Calculated properties

Compound, Symmetry, System, Method, Remark, Computed energy band gap [eV], measured
monoclinic La6AsP3Se2, C2, ε_biax = +1.6% in the (100) plane, HISS+SOC, -, 0.00, -
rhombohedral NiSnF6, R-3, -, DFT (r2SCAN), -, 3.08, -
tetragonal LiYS2, I41/amd, "(001)-plane biaxial strain: +1.6%, cell clamped out of plane", Hartree-Fock, -, 9.32, -
MgZnS2, P3m1, +3% uniaxial strain along [1-100], TASK, -, 3.99, -
tetragonal MgZnSe2, P-4m2, ε_biax = +0.75% in the (001) plane, mBEEF, -, 2.60, -
Ni2Cu2Al, I4/mmm, -1% biaxial strain in the (001) plane, hybrid DFT (HSE06), doubtful: it relaxed to a cell whose proportions differ from the given one's by over 8%, 0.00, -
tetragonal AgHg2ScSe4, I-42m, lattice fixed to that of AgHg2AlSe4, hybrid DFT (HSE06), -, 1.53, -
rhombohedral aluminum nitride, R3m, +0.8% uniaxial deformation along [0001], TASK, -, 5.28, "unstrained AlN (phase not stated): band gap = 6.2 eV (298 K, second group's measurement, ±0.1 eV, optical absorption)"